| Compound | Space group | System | Theory | Remark | Result |
|---|---|---|---|---|---|
| TiSi2 | Fddd | free-standing 1.07 nm thick (001) film, with a the shortest axis and c the longest, 5 atomic layers, with 5.1 F atoms/nm² adsorbed in an ordered layer on the top face | DFT (r2SCAN) | - | relaxed interlayer spacing (layers 1 and 2 from the top) 2.161 Å; relaxed interlayer spacing (layers 2 and 3 from the top) 2.143 Å; relaxed interlayer spacing (layers 3 and 4 from the top) 2.143 Å |
| nickel disilicide (NiSi2) | Fm-3m, cubic | freestanding 0.72-nm-thick (100)-oriented thin film, 5-atomic-layer slab with two Si-terminated surfaces | DFT (r2SCAN) | - | relaxed interlayer spacing (layers 1 and 2 from the top) 1.468 Å; relaxed interlayer spacing (layers 2 and 3 from the top) 1.274 Å; relaxed interlayer spacing (layers 3 and 4 from the top) 1.274 Å |
| copper (Cu) | Fm-3m, cubic | freestanding 0.72-nm-thick (100)-oriented thin film, 4 layers of atoms, upper face decorated with ordered chlorine adatoms at an areal density of 7.8 nm⁻² | DFT (r2SCAN) | - | relaxed interlayer spacing (layers 1 and 2 from the top) 1.800 Å; relaxed interlayer spacing (layers 2 and 3 from the top) 1.814 Å; relaxed interlayer spacing (layers 3 and 4 from the top) 1.736 Å |
| cobalt disilicide (CoSi2) | Fm-3m, cubic | freestanding 0.61-nm-thick (111)-oriented thin film, 6-atomic-layer slab, Si-terminated on both sides, unrelaxed spacing of 0.77 Å to the subsurface Co layer, ordered N adlayer of 8.2 atoms/nm² on the top surface | DFT (r2SCAN) | the adsorbed layer is unstable against desorbing as molecules | relaxed interlayer spacing (layers 1 and 2 from the top) 1.001 Å; relaxed interlayer spacing (layers 2 and 3 from the top) 0.840 Å; relaxed interlayer spacing (layers 3 and 4 from the top) 1.456 Å |
| molybdenum (Mo) | Im-3m, cubic | freestanding 0.63-nm-thick (100)-oriented thin film, 4 ML thick | DFT (r2SCAN) | magnetic here, unlike the bulk, perhaps spuriously | relaxed interlayer spacing (layers 1 and 2 from the top) 1.330 Å; relaxed interlayer spacing (layers 2 and 3 from the top) 1.730 Å; relaxed interlayer spacing (layers 3 and 4 from the top) 1.330 Å |
| NiAl | Pm-3m | free-standing 0.72 nm thick (100) film, 5 atomic layers, both faces Al-terminated, with 6.1 N atoms/nm² adsorbed in an ordered layer on the top face | DFT (r2SCAN) | - | relaxed interlayer spacing (layers 1 and 2 from the top) 1.491 Å; relaxed interlayer spacing (layers 2 and 3 from the top) 1.446 Å; relaxed interlayer spacing (layers 3 and 4 from the top) 1.489 Å |
| scandium trialuminide (Al3Sc) | Pm-3m, cubic | freestanding 0.71-nm-thick (111)-oriented thin film, 3 ML thick | DFT (r2SCAN) | - | relaxed interlayer spacing (layers 1 and 2 from the top) 2.420 Å; relaxed interlayer spacing (layers 2 and 3 from the top) 2.420 Å |
| gold (Au) | Fm-3m, cubic | freestanding 0.44-nm-thick (110)-oriented thin film, 3 ML thick | DFT (r2SCAN) | - | relaxed interlayer spacing (layers 1 and 2 from the top) 1.397 Å; relaxed interlayer spacing (layers 2 and 3 from the top) 1.397 Å |